DFT results

an O vacancy with added H near the interface of amorphous HfO2 on amorphous InGaZn4O7, 0.9 Å into the amorphous InGaZn4O7 from interface 2 | HSE06 hybrid DFT (remark: one site in one model; a nearby site is lower; a lower state of another sort isn't counted; a lower structure may be missing; the passivant doesn't stay bonded at the defect; its depth differs with its charge; not checked against measurements) | binding energy versus interstitial H 5.8 Å into amorphous InGaZn4O7, positive if bound, p-type limit with EF at the a-InGaZn4O7 VBM: 0.53 eV